Calculated properties

clean (110) surface of molybdenum in comparison with amorphous Ta2O5 bearing 4.7 OH per square nanometer, initial uptake of MoO2Cl2 after the inhibitor aniline (100 Pa; a layer with a one-molecule gap in each cell wherever it stays), p_precursor = 10 Pa by transition-state theory on rev-vdW-DF2//r2SCAN+rVV10 (no better than guessing on published processes) (remark: this method missed its lab check on sticking probabilities; first steps on ideal surfaces, not a film's selectivity; one patch of a glass that a learned potential made; the slab has a lower form; this approach missed its lab check on selectivity; uptake on Mo(110) may be too high; uptake on Ta2O5 may be too low) -> log10[uptake rate on Mo(110) / uptake rate on Ta2O5] at 250 °C 6.2, log10[uptake rate on Mo(110) / uptake rate on Ta2O5] at 400 °C 5.8, log10[uptake rate on Mo(110) / uptake rate on Ta2O5] at 550 °C 5.6